DFT results

compound & space group & case & theory & remark & result \\
\hline
cubic Ga4MnO8Zn & F-43m & - & WC & doubtful: it includes the strain energy of another functional's geometry & E_form -1.80 eV/atom \\
TiTaPtAl3 & Amm2 & - & DFT-r2SCAN & - & N(E) within ~0.4 eV of EF 0.445 states/eV per atom \\
Mg2Zn3SSe4 & R3m & - & DFT-HSE06 & - & calculated largest spacing between adjacent energy levels near the Fermi level 2.705 eV; calculated energy separation between the highest filled and lowest empty states 2.705 eV \\
trigonal MoTe8VW2 & P3m1 & neutral vanadium-on-W antisite defect (site 1 of 2), 36-atom cell, from the pure elements & r2SCAN+rVV10 & - & ΔEf -0.62 eV \\